First-principles data

formula & space group & system & method & remark & result & measured \\
\hline
V(110)/Al2O3(11−20) (corundum structure) stack & - & - & r2SCAN+rVV10 & - & metal–substrate distance 1.51 Å & - \\
film of Pnma SrHfO3(010) on Fd-3m Ge(100) & - & - & r2SCAN+rVV10 & - & separation work 1.14 J m⁻²; d_min (film–substrate) 1.87 Å; interface dipole Δ -1.12 eV & - \\
P42/mnm RuO2(110) on P4/mmm NbRu(101), fit 2 & - & - & r2SCAN+rVV10 & - & separation work 4.60 J m⁻²; d_min (film–substrate) 1.99 Å; work function of RuO2 minus that of NbRu 1.01 eV & - \\
vertical PtTeS/PtSSe heterostructure of monolayers & - & - & r2SCAN+rVV10 with HSE06 band edges & - & conduction band offset Ec(PtTeS) − Ec(PtSSe) -1.14 eV & - \\
film of Pmmn Ag3Sn(001) on P4_2/mnm TiO2(100) & - & - & r2SCAN+rVV10 & - & d_min (film–substrate) 2.17 Å; interface dipole Δ -0.981 eV & - \\
P-3m1 PtS2(0001) on Fd-3m ZnGa2O4(111) & - & - & r2SCAN+rVV10 & - & separation work 0.818 J m⁻²; d_min (film–substrate) 2.23 Å; interface dipole Δ -0.289 eV & - \\
NaY13Mg4Zr2Os2Rh18 & P4/mmm & - & r²SCAN & - & magnetic moment 0.00 Bohr magnetons per atom & - \\
P6_3/mmc WS2(0001) with a R-3 Te4O9(0001) overlayer & - & - & r2SCAN+rVV10 with HSE06 band edges & - & valence band offset Ev(Te4O9) − Ev(WS2) -2.02 eV; conduction band offset Ec(Te4O9) − Ec(WS2) 0.0933 eV & - \\
ErTaIr6 & P4/mmm, No. 123 & - & r²SCAN & - & elastic shear modulus 163 GPa; Young's modulus (Y) 410 GPa & - \\
Zn0.5Cd0.5Se/Zn0.1875Cd0.0625Mg0.75Se on InP(001) & - & - & HSE06 + spin-orbit coupling & - & conduction band offset Ec(Zn0.1875Cd0.0625Mg0.75Se) − Ec(Zn0.5Cd0.5Se) 0.707 eV; valence band offset Ev(Zn0.5Cd0.5Se) − Ev(Zn0.1875Cd0.0625Mg0.75Se) 0.602 eV; computed band gap of Zn0.5Cd0.5Se 1.75 eV; computed band gap of Zn0.1875Cd0.0625Mg0.75Se 3.06 eV & - \\
Pt(001)/CaO(001) (rock salt type) stack & - & - & r2SCAN+rVV10 & this method failed a lab check: a work of adhesion's change between two substrates & ideal work of separation (W_sep) 1.24 J m⁻²; work of adhesion Wad (at most 2γ_metal) 1.24 J m⁻²; Young contact angle θY 120 degrees & - \\
film of C2/m NbAs2(001) on P-3m1 CaO2H2(0001), fit 2 & - & - & r2SCAN+rVV10 & this method failed a lab check: work of separation & separation work 0.489 J m⁻² & - \\
IrPtBe4 & P6_222, No. 180 & - & r²SCAN & - & V/N 10.2 A^3/atom & - \\
film of Fm-3m NaF(100) on P-3m1 MgO2H2(0001), fit 2 & - & - & r2SCAN+rVV10 & - & separation work 0.434 J m⁻²; d_min (film–substrate) 1.76 Å; interface dipole Δ 0.655 eV & - \\
film of C2/m Ni3Sn4(100) on P-3m1 CaZn2As2(10-11) & - & - & r2SCAN+rVV10 & this method failed a lab check: work of separation & separation work 1.48 J m⁻² & - \\
film of Fm-3m NaCl(110) on P4mm PbTiO3(100), fit 2 & - & - & r2SCAN+rVV10 & - & separation work 0.742 J m⁻²; d_min (film–substrate) 2.35 Å; interface dipole Δ 0.287 eV & - \\
Ti4V5Mo3B8C4 & Amm2, No. 38 & - & r²SCAN & - & calculated density 6.08 g/cm^3; energy of cohesion 6.60 eV atom⁻¹; total density of states (TDOS) at EF 0.493 per eV per atom & - \\
P-42m AgIn5Se8(001) on F-43m SiGe(110) & - & - & r2SCAN+rVV10 & - & separation work 1.03 J m⁻²; d_min (film–substrate) 2.28 Å; interface dipole Δ 0.605 eV & - \\
P2_1/c ZrO2(111) with a P2_1/c TaON(111) overlayer, fit 2 & - & - & r2SCAN+rVV10 with HSE06 band edges & - & valence band offset Ev(TaON) − Ev(ZrO2) 1.15 eV; conduction band offset Ec(TaON) − Ec(ZrO2) -0.971 eV & - \\
HfSi (hafnium monosilicide) & Cmcm, No. 63 & - & r²SCAN & - & E_f -0.85 eV atom⁻¹ & HfSi (Pnma): formation enthalpy -142 kJ/mol, or -0.737 eV/atom (298 K) \\
TaNiB & Pnma, No. 62 & (001) surface, spin polarization neglected & r²SCAN & - & workfunction 4.53 eV & - \\
Pm-3m SrTiO3(100) on Pnnm FeP2(101) & - & - & r2SCAN+rVV10 & - & separation work 1.84 J m⁻²; d_min (film–substrate) 1.68 Å; interface dipole Δ -0.656 eV & - \\
AuBa on top of amorphous HfO2 & - & - & r²SCAN & a learned potential made the glass; this method failed a lab check: effective work function on HfO₂ & WF_eff 3.28 eV & - \\
film of I4/mcm CuAl2(211) on P3_121 AlPO4(10-10), fit 2 & - & - & r2SCAN+rVV10 & this method failed a lab check: work of separation & separation work 0.627 J m⁻² & - \\
vertical PbFI/ZrSeS heterostructure of monolayers & - & - & r2SCAN+rVV10 with HSE06 band edges & this method failed a lab check: barrier for holes & valence band offset Ev(ZrSeS) − Ev(PbFI) 0.731 eV & - \\
P63/mmc BN(0001) on Fm-3m Mg2Sn(111) & - & - & r2SCAN+rVV10 & - & separation work 0.377 J m⁻²; d_min (film–substrate) 2.62 Å; interface dipole Δ -1.19 eV & - \\
P6_3/mmc MoSe2(0001) with a P6_3/mmc BN(0001) overlayer & - & - & r2SCAN+rVV10 with HSE06 band edges & - & valence band offset Ev(BN) − Ev(MoSe2) -1.44 eV; conduction band offset Ec(BN) − Ec(MoSe2) 2.68 eV & - \\
film of Fm-3m Cu(111) on P6_3/mmc NiSb(10-10), fit 3 & - & - & r2SCAN+rVV10 & - & separation work 1.81 J m⁻²; d_min (film–substrate) 2.44 Å; work function of Cu minus that of NiSb 0.191 eV & - \\
film of Pm-3m NiAl(110) on P2_1/c HfO2(10-1) & - & - & r2SCAN+rVV10 & - & d_min (film–substrate) 1.81 Å; interface dipole Δ 1.14 eV & - \\
film of P-62m TaN(10-10) on P6_3/m Si3N4(10-10) & - & - & r2SCAN+rVV10 & - & d_min (film–substrate) 1.67 Å; interface dipole Δ -1.31 eV & - \\
Sc(0001)/single-layer MoTe2 contact & - & - & r2SCAN+rVV10 with HSE06 band edges & this method failed a lab check: a barrier's change between two contacts, against spectra & Schottky barrier to the conduction band 0.564 eV; Schottky barrier to the valence band 0.812 eV & - \\
ZnS1−xTex (x = 0.8125)–GaAs1−xSbx (x = 0.75) heterointerface (substrate: InP(110)) & - & - & HSE06 + spin-orbit coupling & this method failed a lab check: barrier for electrons & conduction band offset Ec(GaAs0.25Sb0.75) − Ec(ZnS0.1875Te0.8125) -0.377 eV & - \\